rhombohedral Al2 La1 Lu1 O6 (space group R32, no. 155), biaxial ε_∥ = +2.4%, (0001) plane; MACE-MPA-0 (machine-learned potential); total energy per atom referenced to zero strain: 16.95 meV per atom; direction-averaged in-plane stress σ_ip (positive for tension): 10.30 GPa
hexagonal ordered Ge0.75Si0.25 (space group P63mc, no. 186), +1.5% [0001]/[1-100] shear strain; PET-MAD-S 1.6 (machine-learned potential); total energy per atom referenced to zero strain: 0.485 meV per atom; tangential stress: 0.509 GPa
S2 W1, two-dimensional (2D) nanosheet, biaxially strained in plane by +1%; PBEsol; total energy per atom referenced to zero strain: 3.091 meV per atom; mean in-plane 2D stress (positive = tensile): 1.797 N/m
tetragonal Cu3 In4 (space group I4/mmm, no. 139), biaxial ε_∥ = +1.5%, (100) plane; PET-OMat-S (machine-learned potential); total energy per atom referenced to zero strain: 1.560 meV per atom; direction-averaged in-plane stress σ_ip (positive for tension): 0.902 GPa
monoclinic ordered Hf0.5Zr0.5NbO4 (space group Pm, no. 6), +1.5% uniaxial strain parallel to [001]; MACE-MPA-0 (machine-learned potential); total energy per atom referenced to zero strain: 0.773 meV per atom; axial stress under uniaxial loading (tensile positive): 1.459 GPa
monoclinic C3 Ge1 Si4 (space group Cm, no. 8), -4.5% uniaxial strain parallel to [100]; PBEsol (remark: doubtful); total energy per atom referenced to zero strain: 23.29 meV per atom
monoclinic Ge1 Rb2 S3 (space group C2/m, no. 12), biaxial ε_∥ = +3%, (001) plane; PBEsol; total energy per atom referenced to zero strain: 3.928 meV per atom; direction-averaged in-plane stress σ_ip (positive for tension): 0.834 GPa
orthorhombic Ir1 Pt1 Si2 (space group Pmn21, no. 31), +1% uniaxial strain parallel to [100]; PET-OMAD-S (machine-learned potential); total energy per atom referenced to zero strain: 0.584 meV per atom; axial stress under uniaxial loading (tensile positive): 1.314 GPa
trigonal Ge2 Sc2 Te5 (space group P-3m1, no. 164), biaxial ε_∥ = +1.5%, (0001) plane; LDA; total energy per atom referenced to zero strain: 3.521 meV per atom; direction-averaged in-plane stress σ_ip (positive for tension): 1.359 GPa
Cd3SSe2 (space group R3), +1% biaxial strain in the (0001) plane; Stillinger-Weber (force field); total energy per atom referenced to zero strain: 2.030 meV per atom; direction-averaged in-plane stress σ_ip (positive for tension): 1.190 GPa
ScGaN2 (space group R-3m), +1% biaxial strain in the (10-10) plane; optB88-vdW; total energy per atom referenced to zero strain: 2.252 meV per atom; direction-averaged in-plane stress σ_ip (positive for tension): 3.262 GPa
trigonal Mo1 S1 Se1 (space group P3m1, no. 156), biaxial ε_∥ = -3%, (0001) plane; PBE+D3(BJ); total energy per atom referenced to zero strain: 28.45 meV per atom; direction-averaged in-plane stress σ_ip (positive for tension): -8.419 GPa
monoclinic Ge1 Si4 Sn1 (space group Cm, no. 8), +0.8% uniaxial strain parallel to [100]; r2SCAN; total energy per atom referenced to zero strain: 0.760 meV per atom; axial stress under uniaxial loading (tensile positive): 1.288 GPa
trigonal C1 Mo2 N3 Ti2 (space group P3m1, no. 156), -0.5% uniaxial strain parallel to [0001]; PBE; total energy per atom referenced to zero strain: 0.521 meV per atom; axial stress under uniaxial loading (tensile positive): -3.157 GPa
Fe2SeTe (space group P-6m2), -3% uniaxial strain along [1-100]; SevenNet-l3i5 (machine-learned potential); total energy per atom referenced to zero strain: 5.183 meV per atom; axial stress under uniaxial loading (tensile positive): -3.248 GPa
orthorhombic Hf1 Nb1 O8 Ta2 (space group Imm2, no. 44), -3% uniaxial strain parallel to [010]; MACE-MPA-0 (machine-learned potential); total energy per atom referenced to zero strain: 9.594 meV per atom; axial stress under uniaxial loading (tensile positive): -7.826 GPa